DFT results

Within r²SCAN+U, BaCrF7 in P21/c, no. 14 is found to have a magnetic moment of 0.2 Bohr magnetons per atom. Within HSE06, ZnNiTi(PO4)3 in R3c is found to have a computed smallest valence-to-conduction band separation at the same k-point of 0.86 eV.